First-principles data

compound  symmetry  system  method  remark  result  measured
Cs4CdAsP  R3m  zinc substituting for cadmium (Zn_Cd), 1 of 4 replaced  HSEsol  -  computed largest energy gap near the Fermi level 1.280 eV; computed highest occupied to lowest unoccupied eigenvalue gap 1.280 eV  -
Pb3Si2C  I-4m2  -  DFT (LDA)  -  average volume per atom 25.0 Å3/atom  -
In2BAs3 (11-20)  P3m1  6.1 Å thick film  PET-OMat-S (machine-learned potential)  -  surface energy σ 0.11 J/m2  -
InGaAlP3  Imm2  -  SevenNet-l3i5 (machine-learned potential)  -  ΔEf -0.42 eV/atom  -
SnSi3  P3m1  -  SevenNet-0 (machine-learned potential)  -  average volume per atom 23.6 Å3/atom  -
delta-WN  P-6m2  (11-20) surface, 5.7 Å film  DFT-PBE  -  E_vac − EF 4.42 eV  WN (phase not stated): work function = 5 eV
In4AlSbAs4  P1  -  DFT-PBE  -  mean interatomic distance between arsenic and its 4 nearest neighbouring atoms 2.651 angstrom  -
GeSiO4 (010)  P21/c  6.5 Å thick film  DFT-PBEsol  -  VBM depth below vacuum 8.53 eV  -
GePbCSn (11-20)  P3m1  4.0 Å thick film  DFT (LDA)  doubtful: it includes the strain energy of another functional's geometry  surface energy σ 0.61 J/m2  -
face-centered cubic Ru (110)  -  6.7 Å thick film  PET-MAD-S 1.6 (machine-learned potential)  -  surface energy σ 3.01 J/m2  -
HCdOCl  P63mc  neutral cadmium interstitial (Cd_i), 32-atom supercell, referenced to the pure elements  MACE-MPA-0 (machine-learned potential)  -  ΔEf 1.49 eV  -
Rh2Al5  P63/mmc  neutral aluminum-site vacancy (V_Al) (next to 8 Al and 4 Rh), 28-atom simulation cell  DFT-PBEsol  -  average outward relaxation of the first-neighbor shell around the defect -0.046 angstrom; maximum atomic displacement in the host lattice 0.129 angstrom  -
L10 NiZn  -  -  DFT-PBEsol  -  cell length a 2.664 angstrom; c 3.224 angstrom; mass density 9.008 g/cm3; average distance from each atom to its closest neighbor 2.479 angstrom; shortest interatomic distance 2.479 angstrom  a = 2.751, c = 3.211 Å (tetragonal)
NbSSe  R3m  two-dimensional (2D) nanosheet, layer count 3  vdW-DF  doubtful  E_vac − EF 5.85 eV  -
Ga2TeSe  -  two-dimensional (2D) nanosheet  DFT-r2SCAN  doubtful  electron affinity 3.82 eV  -
CoSbO4 (100)  I-4m2  3.9 Å thick film  MACE-MPA-0 (machine-learned potential)  -  surface energy σ 0.57 J/m2  -
TiMoN  Imma  -  MACE-MPA-0 (machine-learned potential)  -  Hill-averaged shear modulus GH 90.99 GPa; E_Hill 240.4 GPa  -
NbMoCN  P3m1  Sb substituting for Mo, 11.1% Sb  DFT (LDA)  -  DOS near EF (about ±0.4 eV) 0.399 states/eV per atom  -
TiWAl6  P4/mmm  neutral titanium-site vacancy (V_Ti), 32-atom supercell, referenced to the pure elements  DFT (LDA)  doubtful: it includes the strain energy of another functional's geometry  ΔEf 2.97 eV  -
H2NiO2  P-3m1  sheet, 2 layers  DFT (LDA)  -  VBM depth below vacuum 2.18 eV  -
rutile TiO2  P42/mnm  (100) surface, 9.2 Å film  DFT-PBEsol  -  average distance from each atom to its closest neighbor 1.845 angstrom; geometric slab thickness excluding atomic radii 8.799 angstrom; shortest interatomic distance 1.825 angstrom  -
α-AlF3  R-3c  neutral F interstitial, 32-atom cell  PBEsol+D3(BJ)  -  M_tot per cell 1 μB; largest local spin magnetic moment μ_spin 0.768 μB  -
Ge3Si3N8  R3  neutral silicon-site vacancy (V_Si), 28-atom simulation cell  DFT-PBEsol  -  average outward relaxation of the first-neighbor shell around the defect 0.149 angstrom; maximum atomic displacement in the host lattice 0.278 angstrom  -
Pd3P2S8  P-3m1  two-dimensional (2D) nanosheet, layer count 2  DFT (LDA)  -  hole effective mass (harmonic mean over directions) 1.143 m0  -